First-principles data

amorphous SiO2 with an amorphous Al2O3 overlayer, Al atom (bonded to 4 O at 1.68 to 1.89 Å; 1.9 Å from the defect's centre; 0.9 Å into the amorphous Al2O3 from the interface) at an O vacancy (charge +2; 1.2 Å into the amorphous Al2O3 from the interface) in a stack / r²SCAN ΔSCF on HSE06 geometries (remark: atoms' shifts narrowly missed their lab check; one small model of the interface; includes a wider rearrangement of the stack; the frozen core made Al's shifts 12% off in test molecules) / core-level Al 2p binding-energy shift (relative to the same atom without the defect) 1.98 eV
alpha-Al2O3, molybdenum interstitial defect, charge 0, atom: Al with 6 O at 1.82 to 2.04 Å, 4.7 Å from the defect / HSE06 ΔSCF on r²SCAN geometries (remark: such values missed their lab check, which had only other elements) / core-level Al 2p binding-energy shift (relative to the perfect crystal) 0.34 eV
amorphous InGaZnO4 with an amorphous Al2O3 overlayer, Al atom (bonded to 4 O at 1.75 to 1.80 Å; 3.2 Å from the defect's centre; 0.4 Å into the amorphous Al2O3 from the interface) at interstitial H (charge +1; 2.2 Å into the amorphous InGaZnO4 from the interface) in a stack / PBEsol ΔSCF on HSE06 geometries (remark: atoms' shifts narrowly missed their lab check; one small model of the interface; includes a wider rearrangement of the stack; the frozen core made Al's shifts 12% off in test molecules) / core-level Al 2p binding-energy shift (relative to the mean line inside the amorphous Al2O3 without the defect) 0.31 eV / initial-state part of the Al 2p shift (relative to the mean line inside the amorphous Al2O3 without the defect) 0.42 eV / final-state (screening) part of the Al 2p shift (relative to the mean line inside the amorphous Al2O3 without the defect) -0.11 eV
amorphous Al2O3 between TiN(001) electrodes, Al atom (bonded to 3 O at 1.75 to 1.82 Å and 1 N at 1.89 Å; 2.1 Å into the amorphous Al2O3 from the electrode's outer plane) in a stack / PBEsol ΔSCF on r²SCAN geometries (remark: atoms' shifts narrowly missed their lab check; one small model of the interface; the stack has a lower, rebuilt form; the shift's zero is unsure by a few tenths of an eV; the frozen core made Al's shifts 12% off in test molecules) / core-level Al 2p binding-energy shift (relative to the mean line 3 to 5.5 Å from the metal in the amorphous Al2O3) -0.90 eV / initial-state part of the Al 2p shift (relative to the mean line 3 to 5.5 Å from the metal in the amorphous Al2O3) -0.45 eV / final-state (screening) part of the Al 2p shift (relative to the mean line 3 to 5.5 Å from the metal in the amorphous Al2O3) -0.45 eV